Computed values

Within PBE, Ti2LaKO6 in Pmm2 is found to have an energy of formation of -3.07 eV per atom.